compound, space group, functional, result, measured
Zn2Ti3O8, P-4, r2SCAN, density 3.45 g/cm^3; formation energy with respect to competing phases 179 meV/atom; cohesive energy of the solid 5.70 eV/atom, "ZnTi1.5O4 (alloy, spinel, Fd-3m): density 4.52 g/cm³ (X-ray density)"
MgHfZn2, P4/mmm, r2SCAN, density 7.98 g/cm^3; cohesive energy of the solid 2.94 eV/atom; total DOS at the Fermi energy 0.335 per eV per atom, -
SrAgBi, Pnma, r2SCAN+rVV10, density 7.79 g/cm^3; formation energy with respect to competing phases 6 meV/atom; cohesive energy of the solid 3.25 eV/atom; total DOS at the Fermi energy 0.01 per eV per atom, -
Ba2Sr2MnFeTa2O12, C2/m, r2SCAN, density 7.13 g/cm^3; formation energy with respect to competing phases 8 meV/atom; cohesive energy of the solid 6.26 eV/atom, -
Ca4TiO5, R-3, r2SCAN+U, density 3.60 g/cm^3; formation energy with respect to competing phases 73 meV/atom, -
CrMnAsF, Pmmn, r2SCAN+rVV10, density 5.56 g/cm^3; total DOS at the Fermi energy 0.07 per eV per atom, -
VMn2, I4/mmm, PBEsol, density 8.02 g/cm^3; formation energy with respect to competing phases 108 meV/atom; total DOS at the Fermi energy 1.17 per eV per atom, -
LaCu2InO5, P-1, r2SCAN, density 6.28 g/cm^3; formation energy with respect to competing phases 53 meV/atom; cohesive energy of the solid 4.99 eV/atom, -
NiCo3S4, R-3m, r2SCAN+rVV10, density 4.69 g/cm^3; cohesive energy of the solid 4.42 eV/atom; total DOS at the Fermi energy 0.56 per eV per atom, -
W2CuSn, P3, r2SCAN, density 12.00 g/cm^3; formation energy with respect to competing phases 71 meV/atom; cohesive energy of the solid 5.70 eV/atom; total DOS at the Fermi energy 0.32 per eV per atom, -
Ge5Te3, P21/m, r2SCAN+rVV10, density 5.72 g/cm^3; formation energy with respect to competing phases 65 meV/atom; cohesive energy of the solid 3.46 eV/atom; total DOS at the Fermi energy 0.06 per eV per atom, -
Ti2SiO6, Pnma, r2SCAN, density 3.72 g/cm^3; formation energy with respect to competing phases 70 meV/atom; cohesive energy of the solid 6.61 eV/atom, -